- AlAs, +1.5% shear, axes [001] and [110]: PBEsol+SOC energy relative to the unstrained cell 0.822 meV/atom, shear stress 0.770 GPa
- In3GaN2As2 (space group Cm, monoclinic), +1% biaxial strain parallel to (010), zero out-of-plane strain: HSE energy relative to the unstrained cell 2.648 meV/atom, mean in-plane stress, positive in tension 2.108 GPa
- CdBeZn2S4 (space group P3m1, trigonal), +2.25% shear, axes [1-100] and [0001]: MACE-MPA-0 (machine-learned potential) energy relative to the unstrained cell 0.747 meV/atom, shear stress 0.523 GPa
- K3InBr4 (space group I4/mmm, tetragonal), (001) plane strained biaxially by +2.4%: PET-OMat-S (machine-learned potential) energy relative to the unstrained cell 4.153 meV/atom, mean in-plane stress, positive in tension 0.682 GPa
- anatase HfO2 (space group I41/amd), +2% uniaxial strain along [001]: r²SCAN energy relative to the unstrained cell 2.460 meV/atom, uniaxial stress, positive in tension 2.999 GPa
- LaPdGe2Si (space group I4mm, tetragonal), (100) plane strained biaxially by -2%: r²SCAN (remark: doubtful) energy relative to the unstrained cell 6.371 meV/atom
- HgMoO4 (space group C2/c, monoclinic), (100) plane strained biaxially by +1.2%: MACE-MPA-0 (machine-learned potential) energy relative to the unstrained cell 0.827 meV/atom, mean in-plane stress, positive in tension 0.716 GPa
- Ba2GaNbO6 (space group Fm-3m, cubic), +3% biaxial strain parallel to (111), zero out-of-plane strain: r2SCAN+D3(BJ)-ATM energy relative to the unstrained cell 28.65 meV/atom, mean in-plane stress, positive in tension 10.94 GPa
- ZnO (space group R3m, rhombohedral), +3% [0001] uniaxial strain: r²SCAN energy relative to the unstrained cell 5.364 meV/atom, uniaxial stress, positive in tension 5.089 GPa
- wurtzite BeO (space group P63mc, hexagonal), (10-10) plane strained biaxially by -2%: Tersoff (force field) energy relative to the unstrained cell 9.900 meV/atom, mean in-plane stress, positive in tension -11.04 GPa
- Cs3AgTe (space group P63/m, hexagonal), -1.5% [0001] uniaxial strain: r²SCAN energy relative to the unstrained cell 0.927 meV/atom, uniaxial stress, positive in tension -0.402 GPa
- La3NOS2 (space group C2/m), +2.25% shear strain between [100] and [010]: SevenNet-l3i5+D3(BJ) (machine-learned potential) energy relative to the unstrained cell 1.128 meV/atom, shear stress 0.741 GPa
- KTlTeSe4 (space group Cm), +1.6% biaxial strain in the (001) plane: r²SCAN energy relative to the unstrained cell 1.827 meV/atom, mean in-plane stress, positive in tension 0.575 GPa
- GeSi2 (space group P-3m1, trigonal), +1% biaxial strain parallel to (0001), zero out-of-plane strain: GGA-PBEsol energy relative to the unstrained cell 2.777 meV/atom, mean in-plane stress, positive in tension 2.095 GPa
- InAl3SbAs3 (space group P3m1, trigonal), +3% biaxial strain parallel to (10-10), zero out-of-plane strain: N12 energy relative to the unstrained cell 20.07 meV/atom, mean in-plane stress, positive in tension 4.031 GPa
- SnSTe (space group I212121), -1% uniaxial strain along [100]: r²SCAN energy relative to the unstrained cell 0.194 meV/atom, uniaxial stress, positive in tension -0.175 GPa
- ZnCdSSe (space group Cm, monoclinic), (001) plane strained biaxially by -1%: GGA-PBEsol energy relative to the unstrained cell 1.243 meV/atom, mean in-plane stress, positive in tension -0.855 GPa
- Hf2Ge (space group I4/mcm, tetragonal), +1.5% [100] uniaxial strain: r2SCAN+SOC energy relative to the unstrained cell 3.034 meV/atom, uniaxial stress, positive in tension 3.381 GPa
- La3YS6 (space group P3m1, trigonal), (11-20) plane strained biaxially by -0.5%: GAM energy relative to the unstrained cell 0.422 meV/atom, mean in-plane stress, positive in tension -0.287 GPa
- tetragonal YNbO4, under uniaxial strain of +1.5% in the [001] direction, other dimensions fixed: r²SCAN energy relative to the unstrained cell 1.827 meV/atom, uniaxial stress, positive in tension 3.112 GPa
- inverse Heusler Mn2FeGa (space group F-43m, cubic), (001) plane strained biaxially by -3%: PET-OMat-S (machine-learned potential) energy relative to the unstrained cell 9.682 meV/atom, mean in-plane stress, positive in tension -3.346 GPa
- Mg3TaN3 (space group Cmcm, orthorhombic), (100) plane strained biaxially by -2%: GGA-PBEsol energy relative to the unstrained cell 4.016 meV/atom, mean in-plane stress, positive in tension -2.497 GPa
- K2NiF4-type Ba2SnO4, under uniaxial strain of +4.5% in the [100] direction, other dimensions fixed: GGA-PBEsol energy relative to the unstrained cell 16.60 meV/atom, uniaxial stress, positive in tension 7.114 GPa
- RbNbSe3 (space group Cmc21, orthorhombic), (001) plane strained biaxially by -1%: SevenNet-l3i5 (machine-learned potential) energy relative to the unstrained cell 0.481 meV/atom, mean in-plane stress, positive in tension -0.249 GPa